- Ge3Si in C2/m, #12, +1.6% biaxial strain in the (100) plane: PBEsol V/N 22.7 Å³/atom
- ScZrMo4 in F-43m, #216, at 10 GPa: PET-MAD-S 1.6 (machine-learned potential) V/N 17.1 Å³/atom